First-principles data

Crystal & Symmetry & Functional & DOS at E$_F$ [per eV per atom] \\
\hline
orthorhombic LaCu$_6$Ga$_6$ & Immm & r2SCAN & 0.23 \\